First-principles data

| Crystal | Space group | Method | Result |
|---|---|---|---|
| Bi1 In4 P2 Sb1 | Pmm2, No. 25 | GGA-PBE | mean atomic volume 31.9 Å^3/atom |
| C1 Hf1 N1 V1 | P4/mmm, No. 123 | GGA-PBEsol | ρ 10.16 g cm⁻³; mean distance to the closest neighbouring atom 2.140 Å; cell parameter a 3.123 Å; cell length c 4.281 Å; mean V-site bond distance (CN = 6) 2.186 Å |